First-principles data

compound, space group, case, functional, remark, result
gallium aluminum arsenide (Ga₂AlAs₃), P3m1, +1% uniaxial strain along [11-20], GFN1-xTB (tight binding), -, energy difference ΔE with respect to the unstrained lattice 0.519 meV per atom; axial stress under uniaxial loading (tensile positive) 0.709 GPa
chromium titanium hafnium nitride (CrTiHfN₃), P3m1, +2% biaxial strain in the (0001) plane, SevenNet-0 (machine-learned potential), -, energy difference ΔE with respect to the unstrained lattice 10.19 meV per atom; avg. in-plane stress (+ = tension) 7.997 GPa
Nb₂Mo₂S₅Se₃, P3m1, "+2.4% biaxial strain in the (0001) plane, other dimensions held", r²SCAN+D3(BJ), -, energy difference ΔE with respect to the unstrained lattice 16.03 meV per atom; avg. in-plane stress (+ = tension) 5.440 GPa
intermetallic FeSn₂, Fmmm, +2% uniaxial strain along [001], SevenNet-0 (machine-learned potential), -, energy difference ΔE with respect to the unstrained lattice 1.994 meV per atom; axial stress under uniaxial loading (tensile positive) 1.752 GPa
barium ruthenium lead oxide (Ba₂RuPbO₆), P4/mmm, "+3.6% uniaxial strain along [100], other dimensions held", SevenNet-0 (machine-learned potential), -, energy difference ΔE with respect to the unstrained lattice 9.900 meV per atom; axial stress under uniaxial loading (tensile positive) 5.559 GPa
zinc-blende InP, F-43m, +1.2% biaxial strain in the (110) plane, DFT-LDA, -, energy difference ΔE with respect to the unstrained lattice 3.012 meV per atom; avg. in-plane stress (+ = tension) 1.618 GPa
Zr₂TlC MAX phase, -, "+3% biaxial strain in the (11-20) plane, other dimensions held", DFT (PBEsol), doubtful, energy difference ΔE with respect to the unstrained lattice 27.52 meV per atom
rhenium boride (Re₃B), Cmcm, "-2.4% uniaxial strain along [100], other dimensions held", DFT (PBE), doubtful, energy difference ΔE with respect to the unstrained lattice 14.49 meV per atom
CaF2-type CoSi₂, -, "+3% biaxial strain in the (001) plane, other dimensions held", GFN1-xTB (tight binding), -, energy difference ΔE with respect to the unstrained lattice 25.95 meV per atom; avg. in-plane stress (+ = tension) 9.066 GPa
β-Si₃N₄, -, -1% uniaxial strain along [1-100], DFT (PBE), -, energy difference ΔE with respect to the unstrained lattice 1.046 meV per atom; axial stress under uniaxial loading (tensile positive) -3.132 GPa
titanium niobium nitride (Ti₃NbN₄), I4/mmm, "+1% biaxial strain in the (110) plane, other dimensions held", CHGNet 0.3.0 (machine-learned potential), -, energy difference ΔE with respect to the unstrained lattice 3.136 meV per atom; avg. in-plane stress (+ = tension) 5.118 GPa
Zn₂SSe, P3m1, +2.25% biaxial strain in the (0001) plane, MACE-MPA-0 (machine-learned potential), -, energy difference ΔE with respect to the unstrained lattice 8.582 meV per atom; avg. in-plane stress (+ = tension) 2.670 GPa